DFT results

intermetallic In8Ga2Sn [#12] by r2SCAN meta-GGA → minimum In–Ga interatomic distance 2.88 Å, minimum In–Sn interatomic distance 3.23 Å
silver gold vanadium sulfide AgAuV2S4 [#164] by HSE06 hybrid DFT → computed smallest direct band-gap energy Eg,dir 0.24 eV, computed band gap in the presence of spin-orbit coupling 0.24 eV
Ti5Ge2Bi [#140] by r2SCAN meta-GGA → L* (CIELAB colour) 74, CIE 1976 a* coordinate 1, CIELAB b* 3, chroma in the CIE L*a*b* colour space 3
cesium holmium zinc selenide CsHoZnSe3 [#63] by r2SCAN+rVV10 → 5p orbital population per Cs atom (occupied states) 6.0, occupied Cs 5p band center relative to the valence band maximum -7.96 eV, 5d orbital population per Ho atom (occupied states) 1.9, 3d orbital population per Zn atom (occupied states) 10, occupied Zn 3d band center relative to the valence band maximum -6.44 eV, 4p orbital population per Se atom (occupied states) 4.9
TlSrPS4 [#62] by r2SCAN+rVV10 → density of states effective mass for electrons 0.42 m0, effective density of states in the conduction band at 300 K 6.8e+18 per cm³, energy difference between the first and second conduction bands 0.50 eV, hole effective mass mh* 1.2 m0, density of states effective mass of holes 2.9 m0, 300 K effective density of valence-band states NV 1.2e+20 per cm³
sodium silver tin chloride Na2AgSnCl6 [#146] by r2SCAN+rVV10 → L* (CIELAB colour) 30, CIE 1976 a* coordinate 7, CIELAB b* -16, chroma in the CIE L*a*b* colour space 17
magnesium cobalt germanide MgCo4Ge6 [#121] by r2SCAN meta-GGA → Mg-site Vzz 1.70 ×10²¹ V/m², asymmetry parameter of the electric field gradient at Mg 0.00, abs(CQ) for Mg 8.20 MHz, maximum magnesium nuclear quadrupole resonance (NQR) frequency 2.46 MHz, Co-site Vzz -3.29 ×10²¹ V/m², asymmetry parameter of the electric field gradient at Co 0.47
strontium aluminum germanide Sr7Al4Ge9 [#42] by r2SCAN meta-GGA → electronic DOS at the Fermi energy 0.37 per eV per atom
potassium plutonium tin sulfide K2Pu2SnS6 [#12] by r2SCAN+rVV10 → V/N 28.0 Å^3/atom
sodium ruthenium fluoride NaRuF6 [#148] by r2SCAN meta-GGA → formation energy relative to the convex hull 0.0 meV atom⁻¹, cohesive energy per atom 3.91 eV per atom, density ρ 3.39 g/cc
manganese iron germanide MnFeGe [#62] by r2SCAN meta-GGA → 4p orbital population per Ge atom (occupied states) 3.2, centre of gravity of the occupied Ge 4p states with respect to the Fermi energy -4.35 eV
Sr2GaGeAs [#11] by r2SCAN+rVV10 → 4s orbital population per Ga atom (occupied states) 1.2, centre of gravity of the occupied Ga 4s states with respect to the Fermi energy -7.06 eV, 4p orbital population per Ga atom (occupied states) 2.2, 4s orbital population per Ge atom (occupied states) 1.5, centre of gravity of the occupied Ge 4s states with respect to the Fermi energy -8.08 eV, 4p orbital population per Ge atom (occupied states) 3.5
intermetallic Zr2WNi [#123] by r2SCAN meta-GGA → Zr-4d N(EF) per eV per Zr atom 0.62, W-5d N(EF) per eV per W atom 0.95, Ni-3d N(EF) per eV per Ni atom 0.49
Cu6AlGe [Pmm2] by r2SCAN meta-GGA → 4p orbital population per Ge atom (occupied states) 3.4, centre of gravity of the occupied Ge 4p states with respect to the Fermi energy -4.39 eV
intermetallic LaSc2MgPt2 [#164] by r2SCAN meta-GGA → abs(CQ) for Sc 15.9 MHz, maximum scandium nuclear quadrupole resonance (NQR) frequency 3.40 MHz, Mg-site Vzz 0.29 ×10²¹ V/m², asymmetry parameter of the electric field gradient at Mg 0.00, abs(CQ) for Mg 1.37 MHz, maximum magnesium nuclear quadrupole resonance (NQR) frequency 0.412 MHz
gallium aluminum telluride GaAlTe2 [#62] by r2SCAN+rVV10 → elastic modulus c44 23.5 GPa, elastic modulus c55 14.7 GPa, elastic modulus c66 17.6 GPa
Li2PaBr6 [P-31c] by r2SCAN+rVV10 → computed energy gap 1.25 eV
RbGeBr2F [#11] by r2SCAN+rVV10 shifted to the HSE06 gap → zero-frequency electronic refractive index 1.76, electronic contribution to the dielectric constant 3.09, n(589 nm) 1.81, Δn (long-wavelength limit) 0.240, birefringence at a wavelength of 589 nm 0.281, Abbe coefficient 21
intermetallic SrAg6Ga2 [#123] by r2SCAN meta-GGA → elastic modulus c11 98.5 GPa, elastic modulus c12 44.1 GPa, elastic modulus c13 75.3 GPa, elastic modulus c33 88.5 GPa, elastic modulus c44 46.0 GPa, elastic modulus c66 16.7 GPa
platinum germanide Pt3Ge [#74] by r2SCAN meta-GGA → electronic DOS at the Fermi energy 0.19 per eV per atom
intermetallic AcPd4Cd [#216] by r2SCAN meta-GGA → interband ε2 at 3 eV 8.5, interband ε2 at 5 eV 8.2
C6H8MnN10O2 [#41] by r2SCAN+rVV10 → slope of Eg versus pressure -187 meV/GPa, computed dE_g/d ln V 5.77 eV, computed volume deformation potential of the minimum direct band gap 5.70 eV, relative change in magnetic moment per unit volumetric strain, (dM/M)/(dV/V) 0.02, B 30.9 GPa
strontium gold germanide Sr2AuGe2 [#12] by r2SCAN meta-GGA → Sr-4d N(EF) per eV per Sr atom 0.37, Au-5d N(EF) per eV per Au atom 0.11, Ge-4s N(EF) per eV per Ge atom 0.010, Ge-4p N(EF) per eV per Ge atom 0.56
PrSi [Pnma] by r2SCAN meta-GGA (remark: metallic, and in good metals electrons carry most of the heat) → Wiedemann–Franz electronic thermal conductivity at 300 K 15 W/(m K), Pugh's ratio B/G 1.48, longitudinal sound velocity vL 5.17 km/s, vt 3.08 km/s, average elastic wave velocity vm 3.41 km/s, ΘD 349 K, minimum lattice thermal conductivity κ_min 0.74 W/(m K)
intermetallic Sc6HfZr5 [#12] by r2SCAN meta-GGA → V/N 23.7 Å^3/atom
hexagonal rubidium manganese trichloride [#194] by HSE06 hybrid DFT → computed energy gap 5.51 eV
Ba2AgTeO6 [#87] by r2SCAN meta-GGA → slope of Eg versus pressure -11.8 meV/GPa, computed dE_g/d ln V 1.24 eV, relative change in magnetic moment per unit volumetric strain, (dM/M)/(dV/V) 0.46, B 105 GPa
dimethyltellurium diiodide (C2H6TeI2) [#15] by r2SCAN+rVV10 → computed smallest direct band-gap energy Eg,dir 1.86 eV, computed band gap in the presence of spin-orbit coupling 1.72 eV
intermetallic Mg6Rh5Zn [#71] by r2SCAN meta-GGA → interband ε2 at 3 eV 7.7, interband ε2 at 5 eV 5.4
intermetallic HfZrFe [#12] by r2SCAN meta-GGA → Fe spin moment magnitude (with SOC) 1.54 μB
intermetallic Y3Co8Al [#160] by r2SCAN meta-GGA → ⟨q_Bader⟩(Y) 1.48 e, ⟨q_Bader⟩(Co) -0.63 e, ⟨q_Bader⟩(Al) 0.57 e
KCON5 [#14] by r2SCAN + spin-orbit coupling → valence-band spin splitting Δv 0.00 meV, α (VB spin splitting) 0.00 eV Å, spin-splitting energy ΔE (CB) 0.00 meV, spin-splitting parameter α of the conduction band 0.00 eV Å